Computed values

We ran optB88-vdW on rev-vdW-DF2 geometries on an ordered monolayer of the phosphonic acid C12H27O3P (R-PO(OH)2 → RPO3* + H2, R = dodecyl) on clean Al(111) single-crystal surface (remark: not checked against measurements; a thicker slab binds a little more weakly; a small difference, which magnifies errors) and found that its grafting energy per additional molecule between grafting densities of 3.63 and 4.15 nm⁻² (negative = favourable) is -4.9 eV. We ran RPBE on a near-interface O vacancy in the La-doped HfO₂/SiO₂/Si(001) gate stack (0.3 Å into the amorphous SiO2 from interface 3, the second interface of SiO2 with HfO2, total charge 0, reaction: the O vacancy + H2 → 2 H on its cations) (remark: one path at one site in one model; not checked against measurements) and found that its activation energy of the forward reaction is 0.18 eV, its Ea,rev is 1.05 eV and its reaction energy, ΔE is -0.87 eV. When the V_Zr–V_O complex in ordered Hf₀.₅Zr₀.₅O₂ (Pc) (on the O site with 1 Hf + 2 Zr neighbours at a mean 2.11 Å, net spin 0 μB at charge 0 and 1 μB at charge -1) is calculated with DD-r2SCAN (remark: one charge is never the lowest (negative U)), the (0/-1) level relative to the valence band maximum is 1.82 eV and the (0/-1) level's depth below the conduction band minimum is 4.51 eV. When SiCH₃ adsorbed on Si-terminated TaSi₂(101̄2) with 11.8 × 10¹⁴ atoms/cm² of predeposited Si (1.53 nm² cell) is calculated with r2SCAN+rVV10//rev-vdW-DF2 (remark: the same calculation in rev-vdW-DF2 missed its lab check on clean surfaces; the surface itself rearranges), the formation energy (gas-phase references: CH₄, SiH₄, H₂) is -0.30 eV and the change in adsorption energy relative to the clean surface (positive = weaker binding) is 0.26 eV. When the reaction CH3* + H* → CH4(g) (recombinative desorption) at the two atoms of one dimer (Ge-CH3 and Ge-H) on chlorine-passivated (2×1) reconstruction of the germanium (001) surface, outside the reaction site (2.56 nm² cell) is calculated with transition-state theory on RPBE//r2SCAN+rVV10 (remark: r2SCAN+rVV10 missed its lab check on barriers), the log10 k (s⁻¹) for barrier crossing from the initial state of the path, 300 °C is -4.4, the log10 k (s⁻¹) for barrier crossing from the initial state of the path, 400 °C is -1.7 and the log10 k (s⁻¹) for barrier crossing from the initial state of the path, 500 °C is 0.3. When the etch step (*N)2(*NH)SiCl + H2O(g) → (*N)(*NH)SiCl(OH) + *NH (H2O breaking the Si-N back bond (to *N)) on β-Si₃N₄(0001) surface with 6.0 Cl atoms and 6.0 NH groups per nm² (1.50 nm² cell) is calculated with HSE06-D3(BJ)//r2SCAN+rVV10 with a ωB97M-V cluster correction (remark: r2SCAN+rVV10 missed its lab check on barriers), the E_act (adsorbed reactants → TS) is 2.47 eV, the transition-state energy relative to the separated reactants is 2.32 eV and the Ea,rev is 1.75 eV. When an O atom (neighbours Zn at 2.09 Å (which has 5 O), Zn at 2.14 Å (5 O), In at 2.22 Å (6 O), In at 2.25 Å (5 O); 2.76 Å from the defect) at an O vacancy with one H 3.6 Å away (charge 0; as H on metal; the missing O was bonded to 3 In; the metals nearest to the vacant site are In at 2.0 Å, In at 2.0 Å, In at 2.7 Å, In at 3.4 Å and In at 3.5 Å) in a-InZnO (In:Zn = 2:1) is calculated with LAK on r2SCAN geometries (remark: not checked against measurements; a learned potential made the glass; it may ionize in a larger cell; this form is never the stable one in HSE06), the ¹⁷O isotropic hyperfine coupling constant is -41.5 MHz, the smallest-magnitude ¹⁷O A-tensor principal component is -31.9 MHz, the ¹⁷O HFC tensor principal value of intermediate magnitude is -32.2 MHz and the largest-magnitude principal value of the ¹⁷O hyperfine tensor is -60.4 MHz. We ran r²SCAN on an O atom (bonded to 3 Ga; 2.82 Å from the defect) at interstitial H (charge -1; as a hydroxyl; nearest metals Ga at 2.3 Å, Ga at 2.5 Å, Ga at 2.6 Å, Zn at 2.7 Å and Ga at 2.9 Å) in a-GaZnO (Ga:Zn = 5:1) (remark: such values missed their lab check; a learned potential made the glass; metals trap two of the electrons) and found that its C_Q(¹⁷O) is 4.63 MHz and its electric-field-gradient (EFG) asymmetry η is 0.28. When a Ta adatom on Ni(100) is calculated with transition-state theory on r2SCAN+rVV10 with RPBE's prefactor (remark: this method missed its lab check on barriers), the jump rate per path along the easiest diffusion direction at 25 °C is 4.4e-06 s⁻¹, the jump rate per path along the easiest diffusion direction at 100 °C is 0.016 s⁻¹, the jump rate per path along the easiest diffusion direction at 250 °C is 180 s⁻¹ and the jump rate per path along the easiest diffusion direction at 400 °C is 33000 s⁻¹. We ran HSE06 on r2SCAN geometries on a Zn atom (bonded to 4 O; 3.84 Å from the defect) at interstitial H (charge -1; as H on metal; nearest metals Zn at 1.7 Å, Zn at 1.7 Å, Zn at 2.6 Å, Ga at 2.7 Å and Zn at 2.7 Å) in a-GaZnO (Ga:Zn = 1:2) (remark: such values missed their lab check; a learned potential made the glass; usually not the lowest form at this charge) and found that its ⁶⁷Zn NMR quadrupolar coupling parameter C_Q is 29.7 MHz. When a knocked-on oxygen atom in indium gallium zinc oxide (InGaZnO₄) (layered, Ga/Zn-ordered structure, axes b < a < c, bonded to 1 Ga and 3 In, 182-atom cell at 0 K, kicked about 3° off [010], 43° from pointing at a bonded neighbour, on a line that passes 0.2 Å from the O atom 3.3 Å ahead, one trajectory after a recoil of 15.7 eV) is calculated with r2SCAN molecular dynamics (remark: may be off, as a trajectory didn't conserve energy well; may depend on the k-points and the cell's size), the ΔE_pot at 312.19 fs (relative to the pristine crystal) is 9.30 eV. When HI on the Si-terminated tetragonal WSi₂(112) surface at an initial O coverage of 14.5 atoms/nm² (1.24 nm² cell) is calculated with rev-vdW-DF2 (remark: the surface itself rearranges; the layer has a lower arrangement that the search missed; may include a further rebuilding of the surface), the shortest interfacial I–Si bond, adsorbate I to surface Si is 2.99 Å and the intra-adsorbate I–H bond length is 1.64 Å.